DFT results

## InGa2AlO6 (space group P1)
MACE-MPA-0 (machine-learned potential) results
polycrystalline shear modulus in the Voigt-Reuss-Hill approximation: 70.04 GPa
aggregate Young's modulus Y (VRH): 184.2 GPa
maximum zone-centre vibrational frequency of the computational cell: 713.9 cm⁻¹
E_mix (ref. In₃AlO₆ and Ga₃AlO₆, both R3̄): 24.42 meV atom⁻¹
ν_VRH: 0.315
speed of sound (longitudinal, polycrystalline): 6.669 km s⁻¹

## ZrNbIn (space group I4mm)
PET-OMat-S (machine-learned potential) results
remark: doubtful: the cell is unstable against strain in DFT
polycrystalline shear modulus in the Voigt-Reuss-Hill approximation: 29.48 GPa
aggregate Young's modulus Y (VRH): 81.04 GPa
C11: 129.9 GPa
C12: 123.2 GPa
C13: 80.55 GPa
C33: 145.1 GPa

## gallium tantalate (space group Cmmm)
SevenNet-l3i5 (machine-learned potential) results
polycrystalline shear modulus in the Voigt-Reuss-Hill approximation: 86.94 GPa
aggregate Young's modulus Y (VRH): 225.3 GPa
ν_VRH: 0.295
speed of sound (longitudinal, polycrystalline): 6.234 km s⁻¹
transverse elastic wave velocity in the polycrystal: 3.359 km s⁻¹
Debye temperature (elastic): 497.4 K

## CsPbSb (space group P63mc)
PET-MAD-S 1.6+D3(BJ) (machine-learned potential) results
polycrystalline shear modulus in the Voigt-Reuss-Hill approximation: 12.53 GPa
aggregate Young's modulus Y (VRH): 31.10 GPa
C11: 34.49 GPa
C12: 13.19 GPa
C13: 12.81 GPa
C33: 33.39 GPa

## LiRuCl₆ (space group P1̄)
PET-OMat-S (machine-learned potential) results
polycrystalline shear modulus in the Voigt-Reuss-Hill approximation: 6.93 GPa
aggregate Young's modulus Y (VRH): 17.63 GPa
ν_VRH: 0.272
speed of sound (longitudinal, polycrystalline): 2.816 km s⁻¹
transverse elastic wave velocity in the polycrystal: 1.576 km s⁻¹
Debye temperature (elastic): 181.4 K

## LaPdPt₄ (space group Cmmm)
MACE-MPA-0 (machine-learned potential) results
polycrystalline shear modulus in the Voigt-Reuss-Hill approximation: 61.28 GPa
aggregate Young's modulus Y (VRH): 163.7 GPa
ν_VRH: 0.335
speed of sound (longitudinal, polycrystalline): 4.080 km s⁻¹
transverse elastic wave velocity in the polycrystal: 2.032 km s⁻¹
Debye temperature (elastic): 253.8 K

## Zn₂Cd₃SSe₄ (space group Imm2)
PET-MAD-S 1.6 (machine-learned potential) results
polycrystalline shear modulus in the Voigt-Reuss-Hill approximation: 19.83 GPa
aggregate Young's modulus Y (VRH): 53.08 GPa
ν_VRH: 0.339
speed of sound (longitudinal, polycrystalline): 3.914 km s⁻¹
transverse elastic wave velocity in the polycrystal: 1.934 km s⁻¹
Debye temperature (elastic): 219.4 K

## Mn₂FeMoO₆ (space group R3)
MACE-MPA-0 (machine-learned potential) results
remark: doubtful: it relaxed to a cell whose proportions differ from the given one's by over 8%
polycrystalline shear modulus in the Voigt-Reuss-Hill approximation: 32.30 GPa
aggregate Young's modulus Y (VRH): 88.10 GPa
C11: 177.0 GPa
C12: 99.84 GPa
C13: 65.41 GPa
C33: 162.9 GPa

## VNb₂C₂ (space group R3̄m)
MACE-MPA-0 (machine-learned potential) results
polycrystalline shear modulus in the Voigt-Reuss-Hill approximation: 117.9 GPa
aggregate Young's modulus Y (VRH): 310.3 GPa
C11: 492.4 GPa
C12: 196.5 GPa
C13: 168.6 GPa
C33: 477.6 GPa

## Rh₃P₃I₅Br (space group P31m)
vdW-DF2 results
polycrystalline shear modulus in the Voigt-Reuss-Hill approximation: 12.59 GPa
aggregate Young's modulus Y (VRH): 33.08 GPa
C11: 76.53 GPa
C12: 24.17 GPa
C13: 11.97 GPa
C33: 37.30 GPa

## Zr3CuAu2Ga3Sn3 (space group P-1)
MACE-MPA-0 (machine-learned potential) results
polycrystalline shear modulus in the Voigt-Reuss-Hill approximation: 39.05 GPa
aggregate Young's modulus Y (VRH): 103.9 GPa
maximum zone-centre vibrational frequency of the computational cell: 194.7 cm⁻¹
E_mix (ref. ZrAuGaSn and ZrCuGaSn, both Pmmm): 6.485 meV atom⁻¹
ν_VRH: 0.330
speed of sound (longitudinal, polycrystalline): 4.059 km s⁻¹

## V4C3 (space group Cmmm)
PET-MAD-S 1.6 (machine-learned potential) results
polycrystalline shear modulus in the Voigt-Reuss-Hill approximation: 151.0 GPa
aggregate Young's modulus Y (VRH): 372.3 GPa
ν_VRH: 0.233
speed of sound (longitudinal, polycrystalline): 8.660 km s⁻¹
transverse elastic wave velocity in the polycrystal: 5.112 km s⁻¹
Debye temperature (elastic): 786.9 K

## CsCuSe (space group Cmcm)
DFT-PBEsol results
polycrystalline shear modulus in the Voigt-Reuss-Hill approximation: 6.26 GPa
aggregate Young's modulus Y (VRH): 16.62 GPa
ν_VRH: 0.328
speed of sound (longitudinal, polycrystalline): 2.379 km s⁻¹
transverse elastic wave velocity in the polycrystal: 1.203 km s⁻¹

## La₃AsPSe (space group C2/c)
SevenNet-0 (machine-learned potential) results
polycrystalline shear modulus in the Voigt-Reuss-Hill approximation: 28.06 GPa
aggregate Young's modulus Y (VRH): 73.85 GPa
maximum zone-centre vibrational frequency of the computational cell: 232.3 cm⁻¹
E_mix (ref. La₃As₂Se and La₃P₂Se, both Immm): 0.604 meV atom⁻¹
ν_VRH: 0.316
speed of sound (longitudinal, polycrystalline): 4.236 km s⁻¹

## BaSr₂As₂ (space group P3̄m1)
DFT-PBEsol results
polycrystalline shear modulus in the Voigt-Reuss-Hill approximation: 15.28 GPa
aggregate Young's modulus Y (VRH): 39.42 GPa
C11: 59.40 GPa
C12: 28.67 GPa
C13: 26.26 GPa
C44: 26.59 GPa

## CaMg₇Se₈ (space group F4̄3m)
PET-OMAD-S (machine-learned potential) results
polycrystalline shear modulus in the Voigt-Reuss-Hill approximation: 8.38 GPa
aggregate Young's modulus Y (VRH): 23.67 GPa
C11: 51.23 GPa
C12: 41.49 GPa
C44: 12.06 GPa
maximum zone-centre vibrational frequency of the computational cell: 293.5 cm⁻¹